PBE0-D3(BJ)//ωB97X-D3(BJ) run on reaction GeCl3(OSiH3)(g) + e⁻ → GeCl3⁺(g) + SiH3O(g) + 2e⁻ (remark: not checked against measurements) finished: 0 K thermochemical limit for the reaction = 12.65 eV
HSE06 on r²SCAN geometries run on low-density a-InGaZnO4 model with ρ = 4.75 g·cm⁻³, Ga atom (bonded to 4 O; 3.04 Å from the defect) at interstitial H (charge -1; as H on metal; nearest metals In at 1.8 Å, Ga at 3.0 Å, Ga at 3.0 Å, In at 3.0 Å and Zn at 3.1 Å) (remark: such values missed their lab check; a learned potential made the glass; usually not the lowest form at this charge) finished: ⁷¹Ga NMR quadrupolar coupling parameter C_Q = -23.4 MHz
DD-PBE0 run on N-for-O substitution in amorphous Ga-Zn oxide with 5 Ga to every 1 Zn, O site, d(Ga–O) = 1.84, 1.92, 1.96 Å in the defect-free cell, E_F = E_CBM, chemical potentials from ½N2 and ½O2 (remark: a learned potential made the glass; not checked against measurements, and a related check on crystals missed; a single hole may be bound too weakly; one site in one model) finished: defect formation energy E^f[X^q] for q = 0 = 4.72 eV
r²SCAN run on t-KNbO3, 180° domain wall, (110) wall plane, ε_11 = ε_22 = -1%, P ∥ x_3 (remark: not checked against measurements) finished: domain wall energy = 22.3 mJ/m², ΔP across the domain wall = 99.1 μC/cm²
HSE06 ΔSCF on r²SCAN+rVV10 geometries run on amorphous SiO2 with 2.1 OSiMe3 and 2.1 OH per nm², surface Si atom (bonded to O and 2 C, and to O of the adsorbate; 1.6 Å below the adsorbate-free surface's top heavy atom) beside reacted RuO4 (turned into CH3O4Ru (with CH3 from the slab, on Si)), coverage 0.69 per nm² (remark: its lab check passed, but had no case like this; one small patch, and a learned potential made the glass; the surface is metastable, as it has a lower form; other products may be lower) finished: Si 2p3/2 binding energy (referenced to the vacuum level of the adsorbate-free surface, calibrated to one measured line) = 106.40 eV, Si 2p3/2 CLS relative to the substrate component = -2.02 eV
B2GP-PLYP-D3(BJ)//ωB97X-D3(BJ) run on dissociative (e,2e) reaction of gas-phase CrS3 leading to neutral CrS2 and the S⁺ ion (remark: not checked against measurements; an electronic state is unsure) finished: 0 K thermochemical limit for the reaction = 14.01 eV
PBE0-D3(BJ)//ωB97X-D3(BJ) run on reaction C2HCl3(g) + e⁻ → CCl2CH(g) + Cl⁻(g), parent molecule: trichloroethylene (remark: not checked against measurements) finished: 0 K thermochemical limit for the reaction = 0.51 eV
PBEsol ΔSCF on r²SCAN+rVV10 geometries run on bare TiN (100) substrate, surface Ti atom (bonded to 5 N, and to C of the adsorbate; 0.1 Å above the adsorbate-free surface's top heavy atom) beside intact adsorbed Mo(CO)6, surface coverage 0.86 nm⁻² (remark: its lab check passed, but had no case like this; its calibration, in a metal, may not carry over) finished: binding energy of the Ti 2p3/2 photoemission line (zero at the Fermi level, calibrated using one measured line) = 454.68 eV
CCSD(T)//ωB97X-D3(BJ) run on the gas-phase ion-pair formation e⁻ + Zr(vinyl)Cl3 → ZrCl3⁻ + C2H3⁺ + e⁻ (remark: not checked against measurements; a ground state's spin is unsure) finished: 0 K thermochemical limit for the reaction = 10.57 eV
ωB97X-D3(BJ) run on gaseous WOF4(OMe2), name: (dimethyl ether)tetrafluorooxotungsten finished: ZPE = 2.612 eV
HSE06 on r²SCAN+rVV10 geometries run on Ca-Si codoped zincblende AlN with 16.7% and 16.7% of the cations replaced, respectively, unstressed, disorder represented by a single Al32Ca8Si8N48 quasirandom cell (remark: not checked against measurements) finished: ΔE relative to wurtzite = 66.4 meV per formula unit
r²SCAN run on interstitial F in amorphous In-Ga-Zn oxide (In:Ga:Zn = 1:3:2), charge -1, as a fluoride ion, with F bonded to Zn at 2.04 Å, In at 2.22 Å, In at 2.23 Å (remark: a learned potential made the glass) finished: highest harmonic vibrational frequency of the defect atoms (host fixed) = 394 1/cm, net Bader charge of that fluorine atom = -0.79 e
LAK on r²SCAN geometries run on In-Ga-Zn oxide (amorphous, 5:1:3 metal atomic ratio), Zn atom (bonded to 4 O; 3.70 Å from the defect) at an O vacancy (charge +2; the missing O was bonded to 4 In; nearest metals In at 2.1 Å, In at 2.4 Å, In at 2.5 Å, In at 2.6 Å and Zn at 3.7 Å) (remark: such values missed their lab check; a learned potential made the glass) finished: ⁶⁷Zn quadrupolar coupling constant C_Q = 20.7 MHz
rev-vdW-DF2 run on the reaction SiHI* → SiI* + H* on Si-terminated TiSi(210) (axes b < c < a) (remark: this method missed its lab check) finished: forward activation barrier from the adsorbed reactant = 0.44 eV
transition-state theory with Eckart tunneling on PW6B95-D3(BJ)//ωB97X-D3(BJ) run on addition channel of the gas-phase MoOCl4 + SiH2Cl2 reaction leading to Mo(SiH2ClO)Cl5 (remark: not checked against measurements; may be far slower at low pressure) finished: log10 k_HPL at 100 °C (k in cm³/molecule/s) = -28.8, log10 k_HPL at 200 °C (k in cm³/molecule/s) = -26.0, log10 k_HPL at 300 °C (k in cm³/molecule/s) = -24.1, log10 k_HPL at 400 °C (k in cm³/molecule/s) = -22.7
r²SCAN with semicore states run on In-Ga-Zn oxide (amorphous, 3:2:1 metal atomic ratio), Ga atom (bonded to 4 O at 1.81 to 1.99 Å), defect-free quenched configuration #2 (remark: such values missed their lab check; a learned potential made the glass) finished: ⁷¹Ga NMR quadrupolar coupling parameter C_Q = 30.5 MHz
r²SCAN+rVV10//rev-vdW-DF2 run on Si-terminated IrSi(011) slab (axes b < a < c) carrying adsorbed CH3Cl (remark: the same calculation in rev-vdW-DF2 missed its lab check on binding energies) finished: harmonic ΔG_ads at 200 °C, 10 Pa = 0.47 eV, harmonic ΔG_ads at 300 °C, 10 Pa = 0.68 eV, harmonic ΔG_ads at 400 °C, 10 Pa = 0.88 eV
r²SCAN+rVV10 run on P21/c monoclinic phase of Hf0.5Zr0.5O2 with Mg dopants at 3.12% of cation sites and charge-neutralizing O vacancies at 1.56% of sites, on a (001) polar-phase template at -2% epitaxial strain, in its own energetically favored orientation, one Zr16Hf15MgO63 quasirandom configuration (remark: not checked against measurements) finished: ΔE vs. polar Pca21 film = -26.9 meV per formula unit
r²SCAN on PBEsol geometries run on TiSi2 (titanium disilicide) (space group Fddd), randomly located silicon vacancy defects (V_Si), defect-to-lattice-site ratio 11.9:100, corresponding to 18% of the silicon positions (remark: the lattice partly rebuilt itself on relaxing; a cell changed shape, which a film might not allow; not fully relaxed) finished: Fermi-level DOS per atom = 0.49 states/(eV atom)
rev-vdW-DF2 run on Si(100)-(2×1), with one OH and one H on each dimer, and every OH on the same side of the row, band of the Si-O stretch of O bonded to Hf and Si (mixed with the Hf-O stretch of O bonded to Hf and Si; one mode per cell) at the reacting site after the step O-H* + HfCl4 → O-HfCl3* + HCl, 1.2 nm² cell (remark: not checked against measurements; the product may have lower forms) finished: infrared band strength per cell for out-of-plane polarisation = 230 km/mol
optB88-vdW//rev-vdW-DF2 run on elementary step SiH3F* → SiH2F* + H* on Si-terminated MoSi2(10-11) (hexagonal phase) (remark: not checked against measurements; the surface itself rearranges; a pose with a barely broken bond is lower) finished: energy of reaction with all species adsorbed separately = -0.75 eV
scalar-relativistic Hartree-Fock run on isolated neutral Al–V atom pair, pair energy minus the sum of the isolated-atom energies, lowest state found (remark: not checked against measurements) finished: interaction energy ΔE_int at 0.45 Å = 882.5 eV, interaction energy ΔE_int at 0.5 Å = 651.6 eV, interaction energy ΔE_int at 0.6 Å = 385.9 eV, interaction energy ΔE_int at 0.7 Å = 250.6 eV, interaction energy ΔE_int at 0.8 Å = 167.5 eV, interaction energy ΔE_int at 0.9 Å = 108.8 eV
transition-state theory on r²SCAN+rVV10 (no better than guessing on published processes) run on clean TiN(100) vs. amorphous Si3N4 (4.3 NH2/nm², 4.3 NH/nm²), initial uptake of (2,4-dimethylpentadienyl)(ethylcyclopentadienyl)ruthenium after the inhibitor 3-hexyne (100 Pa; a full layer wherever it stays), at 10 Pa precursor (remark: this method missed its lab check on sticking probabilities; first steps on ideal surfaces, not a film's selectivity; one patch of a glass that a learned potential made; the slab has a lower form; this approach missed its lab check on selectivity; uptake on Si3N4 may be too low; uptake on TiN(100) is rough) finished: lg of the uptake rate on TiN(100) relative to that on Si3N4, at 250 °C = -30.7, lg of the uptake rate on TiN(100) relative to that on Si3N4, at 350 °C = -26.7
scalar-relativistic r²SCAN run on isolated neutral O–Cd atom pair, lowest of the calculated electronic states finished: highest occupied one-electron energy level at an internuclear separation of 0.5 Å = -6.60 eV, highest occupied one-electron energy level at an internuclear separation of 0.6 Å = -6.50 eV, highest occupied one-electron energy level at an internuclear separation of 0.7 Å = -6.36 eV, highest occupied one-electron energy level at an internuclear separation of 0.8 Å = -6.30 eV, highest occupied one-electron energy level at an internuclear separation of 0.9 Å = -6.41 eV, highest occupied one-electron energy level at an internuclear separation of 1 Å = -6.53 eV
r²SCAN on HSE06 geometries run on 3C-SiC (space group F-43m), interstitial N, 3C polytype, charge +2, spin 1/2, about C2v symmetry, nucleus: C with 4 Si at 1.83 to 1.90 Å, 2.72 Å from the atom with the most spin, mean of 4 alike (remark: in a test radical the isotropic part was over 25% off the all-electron value) finished: isotropic ¹³C hyperfine coupling constant = 8.78 MHz, ¹³C anisotropic hyperfine parameter b (A∥ = a + 2b) = 2.43 MHz
r²SCAN with semicore states run on In-Ga-Zn oxide (amorphous, 3:1:2 metal atomic ratio), O atom (bonded to 2 In and 1 Zn at 1.89 to 2.11 Å), defect-free quenched configuration #1 (remark: such values missed their lab check; a learned potential made the glass) finished: ¹⁷O QCC (C_Q) = 3.38 MHz
PBE0-D3(BJ)//ωB97X-D3(BJ) run on reaction Re(OH)3(g) + e⁻ → Re(OH)2⁺(g) + OH(g) + 2e⁻ (remark: not checked against measurements; includes a large, rough spin-orbit shift; a ground state's spin is unsure) finished: 0 K thermochemical limit for the reaction = 11.60 eV
ωB97M-V/SMD//B3LYP-D4 run on aqueous cleavage of the In-O bond of In(OH)2(H2O)-OSn(OH)3 (a cluster model of an oxide of In, Ga, Zn or Sn, such as IGZO or ITO) by oxalic acid, microsolvated by 3 extra waters, 1 mol/L etchant, metal binds the entering ligand first (remark: this method missed its lab check; includes the metal's uptake of water; the metal may hold too few waters; forms with a further bridge, which can be much lower, were left out) finished: G(reactant complex) − G(separated reactants) at 25 °C = -6.3 kJ mol⁻¹, Gibbs energy of activation Δ‡G for TS1 measured from the isolated reactants (formation of the In-O bond, 25 °C) = 30.2 kJ mol⁻¹, relative Gibbs energy of intermediate 1 (bond intact, new group other than H2O on the metal center, 25 °C, separated reactants = 0) = -56.4 kJ mol⁻¹, relative Gibbs energy ΔG of INT2 (bond uncleaved, incoming non-water group bound to the metal, 25 °C, separated reactants as zero) = -84.1 kJ mol⁻¹, Gibbs energy ΔG of the In–O bond-breaking transition state TS3 at 25 °C referenced to infinitely separated reactants = -28.6 kJ mol⁻¹, G(product complex) − G(separated reactants) at 25 °C = -34.5 kJ mol⁻¹
ωB97M-V/SMD//B3LYP-D4 run on aqueous cleavage of the Sn-O bond of Sn(OH)3-OGa(OH)2(H2O) (a cluster model of an oxide of In, Ga, Zn or Sn, such as IGZO or ITO) by acid hydrolysis with H3O⁺, hydrolysis reaction, 3 additional explicit waters, etchant concentration 1 mol/L (remark: this method missed its lab check; includes the metal's uptake of water; the metal may hold too few waters; forms with a further bridge, which can be much lower, were left out) finished: G(reactant complex) − G(separated reactants) at 25 °C = -66.0 kJ mol⁻¹, Gibbs energy of the transition state relative to the separated reactants (Sn-O breaks and H transfer, 25 °C) = -22.4 kJ/mol, G(product complex) − G(separated reactants) at 25 °C = -56.8 kJ mol⁻¹
r²SCAN-D4//ωB97X-D3(BJ) run on gas-phase dissociative ionization e⁻ + TaCl3(OtBu) → TaCl3 + OtBu⁺ (rearranged) + 2 e⁻ (remark: not checked against measurements; a ground state's spin is unsure) finished: 0 K thermochemical limit for the reaction = 10.57 eV
TASK run on an O vacancy with 2 La in place of 2 Hf beside it near the interface of amorphous HfO2 on amorphous In3GaZn2O8, 0.1 Å into the amorphous HfO2 from interface 1 (remark: one site in one model; the same calculation in HSE06 missed its lab check) finished: (+2/0) charge transition level above the VBM of amorphous In3GaZn2O8 = 0.02 eV
PBE0-D3(BJ) run on gaseous [InBr]2 finished: permanent dipole moment = 0.01 D, orbital energy of the HOMO = -6.51 eV, calculated ε_LUMO − ε_HOMO = 4.72 eV, zero-point vibrational energy = 3.6 kJ mol⁻¹, S⦵(298 K) = 388 J/(mol K), harmonic frequency of the strongest IR band = 147 1/cm